Computed values

- gaseous GeCl3(OMe), name: trichloro(methoxy)germane: binary-encounter-Bethe (BEB) theory on Hartree-Fock orbitals with an ωB97M-V threshold (remark: not checked against measurements) electron-impact TICS at 12 eV 0.0977 Å², electron-impact TICS at 15 eV 1.22 Å², electron-impact TICS at 20 eV 4.65 Å², electron-impact TICS at 30 eV 9.81 Å², electron-impact TICS at 50 eV 14.3 Å², electron-impact TICS at 70 eV 15.3 Å²
- gaseous GaO, name: gallium monoxide: binary-encounter-Bethe (BEB) theory on Hartree-Fock orbitals with an ωB97M-V threshold (remark: not checked against measurements) electron-impact TICS at 12 eV 0.283 Å², electron-impact TICS at 15 eV 0.742 Å², electron-impact TICS at 20 eV 1.60 Å², electron-impact TICS at 30 eV 2.73 Å², electron-impact TICS at 50 eV 3.76 Å², electron-impact TICS at 70 eV 4.07 Å²
- gaseous AlCl3(CO), name: carbonyltrichloroaluminium: binary-encounter-Bethe (BEB) theory on Hartree-Fock orbitals with an ωB97M-V threshold (remark: not checked against measurements) electron-impact TICS at 12 eV 0.0610 Å², electron-impact TICS at 15 eV 1.31 Å², electron-impact TICS at 20 eV 4.52 Å², electron-impact TICS at 30 eV 9.10 Å², electron-impact TICS at 50 eV 12.9 Å², electron-impact TICS at 70 eV 13.7 Å²
- gaseous NEt, name: ethylnitrene: binary-encounter-Bethe (BEB) theory on Hartree-Fock orbitals with an ωB97M-V threshold (remark: not checked against measurements) electron-impact TICS at 12 eV 0.144 Å², electron-impact TICS at 15 eV 0.578 Å², electron-impact TICS at 20 eV 1.98 Å², electron-impact TICS at 30 eV 4.29 Å², electron-impact TICS at 50 eV 6.39 Å², electron-impact TICS at 70 eV 6.93 Å²
- gaseous RhOBr2, name: dibromooxorhodium: binary-encounter-Bethe (BEB) theory on Hartree-Fock orbitals with an ωB97M-V threshold (remark: not checked against measurements; Hartree-Fock's electronic state may differ from DFT's) electron-impact TICS at 12 eV 0.287 Å², electron-impact TICS at 15 eV 1.93 Å², electron-impact TICS at 20 eV 4.83 Å², electron-impact TICS at 30 eV 8.75 Å², electron-impact TICS at 50 eV 11.9 Å², electron-impact TICS at 70 eV 12.6 Å²
- gaseous Sn(CH2tBu)Cl3, name: trichloro(neopentyl)tin: binary-encounter-Bethe (BEB) theory on Hartree-Fock orbitals with an ωB97M-V threshold (remark: not checked against measurements) electron-impact TICS at 12 eV 0.194 Å², electron-impact TICS at 15 eV 2.17 Å², electron-impact TICS at 20 eV 7.91 Å², electron-impact TICS at 30 eV 16.2 Å², electron-impact TICS at 50 eV 23.2 Å², electron-impact TICS at 70 eV 24.5 Å²
- gaseous BMe2(OMe), name: methoxydimethylborane: binary-encounter-Bethe (BEB) theory on Hartree-Fock orbitals with an ωB97M-V threshold (remark: not checked against measurements) electron-impact TICS at 12 eV 0.168 Å², electron-impact TICS at 15 eV 0.853 Å², electron-impact TICS at 20 eV 3.36 Å², electron-impact TICS at 30 eV 7.33 Å², electron-impact TICS at 50 eV 10.8 Å², electron-impact TICS at 70 eV 11.7 Å²
- gaseous Si(CH2SiMe3)Cl3, name: trichloro(trimethylsilylmethyl)silane: binary-encounter-Bethe (BEB) theory on Hartree-Fock orbitals with an ωB97M-V threshold (remark: not checked against measurements) electron-impact TICS at 12 eV 0.201 Å², electron-impact TICS at 15 eV 2.20 Å², electron-impact TICS at 20 eV 8.31 Å², electron-impact TICS at 30 eV 17.0 Å², electron-impact TICS at 50 eV 24.0 Å², electron-impact TICS at 70 eV 25.4 Å²
- gaseous SiHMe2Cl, name: chlorodimethylsilane: binary-encounter-Bethe (BEB) theory on Hartree-Fock orbitals with an ωB97M-V threshold (remark: not checked against measurements) electron-impact TICS at 12 eV 0.299 Å², electron-impact TICS at 15 eV 1.42 Å², electron-impact TICS at 20 eV 4.41 Å², electron-impact TICS at 30 eV 8.61 Å², electron-impact TICS at 50 eV 11.9 Å², electron-impact TICS at 70 eV 12.4 Å²
- gaseous SiCl2BrI, name: bromodichloroiodosilane: binary-encounter-Bethe (BEB) theory on Hartree-Fock orbitals with an ωB97M-V threshold (remark: not checked against measurements) electron-impact TICS at 12 eV 0.776 Å², electron-impact TICS at 15 eV 3.06 Å², electron-impact TICS at 20 eV 7.49 Å², electron-impact TICS at 30 eV 13.0 Å², electron-impact TICS at 50 eV 16.8 Å², electron-impact TICS at 70 eV 17.2 Å²
- gaseous ZrCl3Br, name: bromotrichlorozirconium: binary-encounter-Bethe (BEB) theory on Hartree-Fock orbitals with an ωB97M-V threshold (remark: not checked against measurements; Hartree-Fock's electronic state may differ from DFT's) electron-impact TICS at 12 eV 0.196 Å², electron-impact TICS at 15 eV 1.76 Å², electron-impact TICS at 20 eV 6.09 Å², electron-impact TICS at 30 eV 11.3 Å², electron-impact TICS at 50 eV 15.4 Å², electron-impact TICS at 70 eV 16.1 Å²
- gaseous IrOF3, name: trifluorooxoiridium: binary-encounter-Bethe (BEB) theory on Hartree-Fock orbitals with an ωB97M-V threshold (remark: not checked against measurements; Hartree-Fock's electronic state may differ from DFT's) electron-impact TICS at 12 eV 0.00380 Å², electron-impact TICS at 15 eV 0.182 Å², electron-impact TICS at 20 eV 0.902 Å², electron-impact TICS at 30 eV 3.36 Å², electron-impact TICS at 50 eV 6.11 Å², electron-impact TICS at 70 eV 7.31 Å²